Calculated properties

Compound; Space group; Case; Method; Remark; Result
Ba2CuO2Br; R-3m, #166; mobile electrons; r2SCAN + spin-orbit coupling; -; "thermoelectric power (TEP) at 300 K with doping of 1e+18 per cubic centimetre -604 uV/K; thermoelectric power (TEP) at 300 K with doping of 1e+19 per cubic centimetre -407 uV/K; thermoelectric power (TEP) at 300 K with doping of 1e+20 per cubic centimetre -218 uV/K; thermoelectric power (TEP) at 300 K with doping of 1e+21 per cubic centimetre -72 uV/K"
Cu2SiS3; Cmc21, #36; -; DFT-r2SCAN; -; "phonon cutoff frequency 587 1/cm; highest long-wavelength LO phonon frequency ω_LO 583 1/cm; mean phonon frequency 243 1/cm; θ_D (from mean phonon frequency) 466 K; largest phonon band gap 45 1/cm; E_ZPE 45.2 meV atom⁻¹"
YSc3S6; P21/m, #11; -; HSE06 + spin-orbit coupling; -; intrinsic carrier density at 900 K 5e+15 cm⁻³
Ga2V3O8; C2/c, #15; -; r2SCAN+U; -; "rms displacement u_rms of Ga along [100] at T = 298 K 0.066 angstrom; u_rms(Ga) along b at 298 K 0.065 angstrom; Ga c-axis RMS displacement at 298 K 0.063 angstrom; rms displacement u_rms of V along [100] at T = 298 K 0.063 angstrom; u_rms(V) along b at 298 K 0.068 angstrom; V c-axis RMS displacement at 298 K 0.063 angstrom"
NbVO4; P2/c; at 300 K; r2SCAN+U; -; "phononic part of the thermal conductivity for heat flow along the crystallographic a axis 11 W m⁻¹ K⁻¹; κ_L along b 7.9 W m⁻¹ K⁻¹; lattice thermal conductivity κ_l in the c direction 14 W m⁻¹ K⁻¹"
CsBaPS4; Pnma, #62; -; DFT-HSE06; -; "electronic dielectric constant 3.91; refractive index (RI) 1.98; birefringence Δn 0.036; normal-incidence reflectance below the band gap 0.108; optical polarizability 23.3 Å³ per formula unit"
Ba2La2CoTe2O12; R-3, #148; T = 600 K; r2SCAN+U; -; "lattice heat conductivity 1.5 W m⁻¹ K⁻¹; lattice thermal conductivity without isotope scattering 1.5 W m⁻¹ K⁻¹; κ_L at 100 nm grain size 1.3 W m⁻¹ K⁻¹; thermal diffusivity due to phonons 0.52 mm²/s; isochoric volumetric heat capacity 2.81 MJ/(m³ K); specific-heat-weighted anharmonic phonon linewidth in percent of frequency 5.9"
ScZrN2; R-3m, #166; -; DFT-r2SCAN; -; formation enthalpy -2.1 eV/atom
YbMoO4Cl; P-1, #2; -; DFT-r2SCAN; -; magnetization M 0.1 μ_B/atom
Rb10SrSn12; I-43m, #217; -; DFT-r2SCAN; -; "distance between nearest tin atoms 2.94 angstrom; distance between the nearest strontium and tin atoms 3.51 angstrom; distance between the nearest rubidium and tin atoms 3.79 angstrom"
Y2O3; R-3c, #167; -; DFT-r2SCAN; -; "Frohlich constant for electrons 1.95; polaron binding energy for electrons 148 meV; electron effective mass including polaronic renormalisation 0.81 mₑ; mean polar LO phonon energy 74 meV"
MgBeSn2As4; I-4, #82; -; r2SCAN + spin-orbit coupling; The undoped crystal's own electrons and holes change the coefficient by 10 μV/K or more up to 10¹⁸ per cm³ at 900 K, and the second set's often at heavier doping and lower temperature too. Those values hang on the gap, and on giving electrons and holes the same relaxation time. r2SCAN usually makes a gap too narrow. HSE06 gives these bands a gap of 1.20 eV; "thermopower S (undoped, a direction, 600 K) -359 uV/K; thermopower S (undoped, a direction, 900 K) -237 uV/K; Seebeck coefficient along c at zero doping and T = 600 K -122 uV/K; Seebeck coefficient along c at zero doping and T = 900 K 21 uV/K"
Ho4Rh7Ge6; Im-3m, #229; -; DFT-r2SCAN; -; "root-mean-square Fermi velocity 0.31 ×10⁶ m/s; Allen–Dynes logarithmically averaged phonon energy 16 meV; coupling-weighted RMS phonon energy 18 meV; λ⟨ω²⟩ 120 meV²; energy below which phonons contribute 50% of the EPC constant λ 17 meV; phonon cutoff energy 32 meV"
Ba2Bi2O2Se3; C2/m; at 600 K; r2SCAN+rVV10; -; "size of cubic forces relative to harmonic forces in per cent for classical thermal motion 28; percentage contribution of four-phonon processes to the scattering of heat-carrying phonons 20; coherence contribution to lattice thermal conductivity in percent 24"
CaBi2Te4; R-3m, #166; -; r2SCAN+rVV10; -; "rms atomic displacement of calcium per Cartesian direction at 298 K 0.110 angstrom; rms atomic displacement of bismuth per Cartesian direction at 298 K 0.118 angstrom; rms atomic displacement of tellurium per Cartesian direction at 298 K 0.107 angstrom"
Li5TaO5; C2/c, #15; p-type conduction; r2SCAN + spin-orbit coupling; -; "(S²σ/τ)_max at T = 300 K 24 ×10¹⁰ W/(m K² s); (S²σ/τ)_max at T = 600 K 34 ×10¹⁰ W/(m K² s); (S²σ/τ)_max at T = 900 K 35 ×10¹⁰ W/(m K² s)"